DFT results

| formula | case | theory | remark | result |
|---|---|---|---|---|
| amorphous In-Zn oxide (In:Zn = 5:1) | O atom (bonded to 3 In at 2.06 to 2.13 Å), defect-free, quenched sample 7 | LAK on r2SCAN geometries | such values missed their lab check; a learned potential made the glass | NQCC C_Q for ¹⁷O 4.42 MHz |
| amorphous In-Ga-Zn oxide (In:Ga:Zn = 2:3:1) | O atom (bonded to 3 Ga; to 3 Ga and 1 Zn without the defect; 3.39 Å from the defect) at interstitial H (charge -1; as a hydroxyl; nearest metals In at 2.6 Å, Ga at 2.6 Å, In at 2.7 Å, Ga at 2.8 Å and In at 2.8 Å) | HSE06 on r2SCAN geometries | such values missed their lab check; a learned potential made the glass; metals trap two of the electrons, and in HSE06 such forms are almost never as stable as charge +1; includes a lasting rearrangement of the glass | NQCC C_Q for ¹⁷O 4.85 MHz |
| amorphous indium gallium oxide with an atomic In:Ga ratio of 2:1 | O atom (bonded to 3 In and 1 Ga at 2.00 to 2.22 Å), defect-free, quenched sample 5 | LAK on r2SCAN geometries | such values missed their lab check; a learned potential made the glass | NQCC C_Q for ¹⁷O -1.94 MHz |
| amorphous indium gallium oxide with an atomic In:Ga ratio of 3:1 | O atom (bonded to 2 In and 1 Ga; 3.62 Å from the defect) at interstitial H (charge -1; as H on metal; nearest metals In at 1.9 Å, In at 1.9 Å, In at 2.4 Å, In at 3.1 Å and In at 3.2 Å) | LAK on r2SCAN geometries | such values missed their lab check; a learned potential made the glass; usually not the lowest form at this charge | NQCC C_Q for ¹⁷O 4.68 MHz |
| a-InGaZnO (In:Ga:Zn = 5:1:3) | O atom (bonded to 2 In and 2 Zn; 3.46 Å from the defect) at an O vacancy holding one H (charge -1; as H on metal; the missing O was bonded to 4 In; nearest metals In at 1.7 Å, In at 1.8 Å, In at 2.2 Å, In at 2.4 Å and Zn at 3.2 Å) | LAK on r2SCAN geometries | such values missed their lab check; a learned potential made the glass; it may ionize in a larger cell; metals trap two of the electrons, and in HSE06 such forms are almost never as stable as charge +1; the sign means little, as η is near 1 | NQCC C_Q for ¹⁷O 1.69 MHz |
| amorphous Ga-Zn oxide (Ga:Zn = 1:1) | O atom (bonded to 2 Ga and 1 Zn at 1.84 to 1.97 Å) (the lower in coupling of 2 such), defect-free, quenched sample 5 | r2SCAN with semicore states | such values missed their lab check; a learned potential made the glass | NQCC C_Q for ¹⁷O 4.88 MHz |
| amorphous indium gallium oxide with an atomic In:Ga ratio of 1:5 | O atom (bonded to 1 In and 2 Ga; 3.66 Å from the defect) at an O vacancy holding one H (charge +1; as H on metal; the missing O was bonded to 3 Ga; nearest metals Ga at 1.9 Å, Ga at 2.2 Å, Ga at 2.5 Å, Ga at 3.4 Å and Ga at 3.4 Å) | LAK on r2SCAN geometries | such values missed their lab check; a learned potential made the glass; includes a lasting rearrangement of the glass | NQCC C_Q for ¹⁷O 5.45 MHz |
| amorphous In-Ga-Zn oxide (In:Ga:Zn = 1:2:1) | O atom (bonded to 1 In and 2 Ga at 1.85 to 2.22 Å), defect-free, quenched sample 7 | r2SCAN with semicore states | such values missed their lab check; a learned potential made the glass | NQCC C_Q for ¹⁷O 5.62 MHz |
| amorphous indium zinc oxide with an atomic In:Zn ratio of 1:1 | O atom (bonded to 3 In and 1 Zn; 3.81 Å from the defect) at an O vacancy (charge +2; the missing O was bonded to 2 In and 2 Zn; nearest metals Zn at 2.1 Å, Zn at 2.2 Å, In at 2.3 Å, In at 2.8 Å and In at 3.3 Å) | r2SCAN | such values missed their lab check; a learned potential made the glass | NQCC C_Q for ¹⁷O -1.59 MHz; quadrupolar asymmetry 0.43 |
| a-InGaZnO (In:Ga:Zn = 3:2:1) | O atom (bonded to 2 In, 1 Ga and 1 Zn; 2.58 Å from the defect) at an O vacancy holding one H (charge -1; as H on metal; the missing O was bonded to 1 In, 2 Ga and 1 Zn; nearest metals Ga at 1.8 Å, In at 1.9 Å, Ga at 2.3 Å, Zn at 2.3 Å and Ga at 3.5 Å) | LAK on r2SCAN geometries | such values missed their lab check; a learned potential made the glass; metals trap two of the electrons, and in HSE06 such forms are almost never as stable as charge +1 | NQCC C_Q for ¹⁷O -1.97 MHz |
| amorphous In-Ga-Zn oxide (In:Ga:Zn = 1:3:2) | O atom (bonded to 2 In and 1 Ga; 2.81 Å from the defect) at an O vacancy (charge +2; the missing O was bonded to 1 In, 1 Ga and 2 Zn; nearest metals Ga at 2.0 Å, Zn at 2.1 Å, Zn at 2.5 Å, In at 2.7 Å and Ga at 3.5 Å) | HSE06 on r2SCAN geometries | such values missed their lab check; a learned potential made the glass; includes a lasting rearrangement of the glass | NQCC C_Q for ¹⁷O 4.34 MHz |
| a-InGaZnO (In:Ga:Zn = 3:1:1) | O atom (bonded to 3 In and 1 Zn; 3.85 Å from the defect) at interstitial H (charge +1; as a hydroxyl; nearest metals In at 2.3 Å, In at 2.6 Å, In at 2.7 Å, In at 2.9 Å and In at 3.3 Å) | r2SCAN | such values missed their lab check; a learned potential made the glass; includes a lasting rearrangement of the glass | NQCC C_Q for ¹⁷O -1.44 MHz; quadrupolar asymmetry 0.75 |
| a-InGaZnO (In:Ga:Zn = 1:1:2) | O atom (bonded to 1 In and 2 Zn; 3.09 Å from the defect) at an O vacancy holding one H (charge -1; as H on metal; the missing O was bonded to 1 In, 1 Ga and 2 Zn; nearest metals In at 2.0 Å, Zn at 2.0 Å, Zn at 2.1 Å, Ga at 2.2 Å and Zn at 3.4 Å) | HSE06 on r2SCAN geometries | such values missed their lab check; a learned potential made the glass; metals trap two of the electrons, and in HSE06 such forms are almost never as stable as charge +1 | NQCC C_Q for ¹⁷O 3.82 MHz |
| amorphous indium gallium oxide with an atomic In:Ga ratio of 1:2 | O atom (bonded to 1 In and 2 Ga; 2.72 Å from the defect) at an O vacancy holding two H (charge +2; as one H on metal and a hydroxyl; the missing O was bonded to 3 Ga; nearest metals Ga at 1.8 Å, Ga at 2.3 Å, Ga at 2.7 Å, Ga at 3.0 Å and Ga at 3.0 Å) | r2SCAN | such values missed their lab check; a learned potential made the glass | NQCC C_Q for ¹⁷O 4.51 MHz; quadrupolar asymmetry 0.28 |
| amorphous indium zinc oxide with an atomic In:Zn ratio of 1:3 | O atom (bonded to 1 In and 2 Zn; 2.84 Å from the defect) at interstitial H (charge -1; as H on metal; nearest metals Zn at 1.6 Å, Zn at 2.4 Å, Zn at 2.4 Å, Zn at 2.7 Å and Zn at 3.2 Å) | HSE06 on r2SCAN geometries | such values missed their lab check; a learned potential made the glass; usually not the lowest form at this charge; includes a lasting rearrangement of the glass | NQCC C_Q for ¹⁷O 4.61 MHz |
| amorphous indium zinc oxide with an atomic In:Zn ratio of 2:1 | O atom (bonded to 1 In and 3 Zn; 3.69 Å from the defect) at interstitial H (charge -1; as a hydroxyl; nearest metals Zn at 2.2 Å, In at 2.3 Å, In at 2.4 Å, In at 2.6 Å and Zn at 2.7 Å) | LAK on r2SCAN geometries | such values missed their lab check; a learned potential made the glass; it may ionize in a larger cell; metals trap two of the electrons, and in HSE06 such forms are almost never as stable as charge +1; includes a lasting rearrangement of the glass | NQCC C_Q for ¹⁷O -2.36 MHz |